DFT results

Fe5B2 in Cmmm, (111) surface
functional: r2SCAN
E_vac − EF: 5.0 eV